Simulation summary

ordered GeTe₀.₂₅S₀.₇₅ (#160) / MACE-MPA-0 (machine-learned potential) (remark: doubtful: the cell and its end members may not have kept one structure) / mixing enthalpy with respect to R3m GeTe and R3m GeS: 29.33 meV/atom
Ge2TeS (Pm) / SCAN / mixing enthalpy with respect to R3m GeTe and R3m GeS: 40.90 meV/atom